DFT results

Calculations on the Zn(Si) defect (4-fold site) in ThRhSi3 in I4mm (on 1 of 15 sublattice sites) with PET-MAD-S 1.6 (machine-learned potential) yield a substitution energy of 0.1 eV. Calculations on La substituting for Mg (site 2 of 2) in Mg2CdZn3O6 in Cm (1 in 6) with DFT-PBEsol yield a substitution energy of -0.4 eV. Calculations on the P(Ge) defect (site 2 of 2) in Si4CGe3 in Amm2 (on 1 of 12 sublattice sites) with DFT-PBEsol yield a substitution energy of -0.8 eV. With PET-OMat-S+D3(BJ) (machine-learned potential), we obtain for the Cu(Mg) defect in H4MgZnO4 in C2/m (on 1 of 4 sublattice sites) a substitution energy of 5.4 eV. With PET-OMat-S+D3(BJ) (machine-learned potential), we obtain for the Zn(Ga) defect in In3GaSe2S2 in P3m1 (-3% biaxial strain in the (0001) plane, 1/4 doping) a substitution energy of 0.5 eV. With DFT-PBE, we obtain for the Ge(Sb) defect in Hf6NiSb2 in P31m (on 1 of 6 sublattice sites) a substitution energy of -0.2 eV. With DFT-PBE, we obtain for the Pd(Sn) defect in anatase-type tin dioxide (on 1 of 10 sublattice sites) (remark: doubtful) a substitution energy of 4.5 eV. With DFT-PBEsol, we obtain for the As(Si) defect in CaPd2Si2 in I4/mmm (on 1 of 10 sublattice sites) a substitution energy of 0.0 eV. With revPBE+D3(BJ), we obtain for the Ga(In) defect in hexagonal indium nitride (on 1 of 18 sublattice sites) (remark: doubtful: it includes the strain energy of another functional's geometry) a substitution energy of -0.9 eV. Calculations on Al substituting for Ga in In3GaAs4 in R3m (1 in 4) with DFT-PBEsol yield a substitution energy of -0.3 eV. Calculations on the Pb(Al) defect in Nb6AlSiC4 in P-6m2 (on 1 of 4 sublattice sites) with MACE-MPA-0 (machine-learned potential) yield a substitution energy of 1.2 eV. With r2SCAN+rVV10, we obtain for Zn substituting for Ga (4-fold site) in inverse spinel MgGa2O4 in Imma (1 in 16) a substitution energy of 3.5 eV. With DFT-PBEsol, we obtain for the Y(Zr) defect in HfZr2TiO8 in P-42m (on 1 of 4 sublattice sites) a substitution energy of 2.0 eV. Calculations on the S(Ge) defect (next to 4 Ge) in Si5Ge4Sn in Imm2 (on 1 of 20 sublattice sites) with PET-OMAD-S (machine-learned potential) yield a substitution energy of 1.1 eV. With DFT-PBE, we obtain for Pb substituting for As in Ag3AsS3 in R3c (1 in 4) (remark: doubtful: it includes the strain energy of another functional's geometry) a substitution energy of -0.2 eV. With PBE+D3(BJ), we obtain for the Sn(Ge) defect (site 1 of 2) in Si5C2Ge3 in C2 (on 1 of 9 sublattice sites) (remark: doubtful: it includes the strain energy of another functional's geometry) a substitution energy of 0.5 eV. Calculations on the Sn(Al) defect in GaAlPSb in R3m (on 1 of 7 sublattice sites) with DFT-PBEsol yield a substitution energy of 1.0 eV. With DFT-PBE, we obtain for Ca substituting for Ba in BaSrTi2O6 in Cm (1 in 4) (remark: doubtful: it includes the strain energy of another functional's geometry) a substitution energy of 0.0 eV. Calculations on the Cd(Sn) defect (next to 14 Li) in Li7Sn2 in Cmmm (on 1 of 8 sublattice sites) with MACE-MPA-0 (machine-learned potential) yield a substitution energy of 1.2 eV. Calculations on the Ni(Li) defect (3-fold site) in LiCaSn in P-6m2 (on 1 of 12 sublattice sites) with DFT-PBEsol yield a substitution energy of 1.1 eV. Calculations on the Bi(Hf) defect in monoclinic hafnium oxide (on 1 of 8 sublattice sites) with DFT-PBEsol (remark: doubtful: it includes the strain energy of another functional's geometry) yield a substitution energy of 9.1 eV. Calculations on the Sb(Te) defect in In4TeSe2S in P3m1 (on 1 of 4 sublattice sites) with SevenNet-0+D3(BJ) (machine-learned potential) yield a substitution energy of 1.0 eV. With DFT (LDA), we obtain for the Se(Br) defect in VPBr in P63mc (on 1 of 8 sublattice sites) (remark: doubtful: it includes the strain energy of another functional's geometry) a substitution energy of 0.4 eV. Calculations on the Si(As) defect (site 4 of 6) in InGa2Al3As6 in P1 (on 1 of 12 sublattice sites) with PET-OMat-S (machine-learned potential) yield a substitution energy of 1.3 eV.